Calculated properties

HfSn3Se2S6, sheet | CHGNet 0.3.0+D3(BJ) (machine-learned potential) (remark: doubtful: the cell and its end members may not have kept one structure) | enthalpy of mixing from the two-dimensional end members HfSn3Se8 and HfSn3S8 of the same structure type 1.281 meV per atom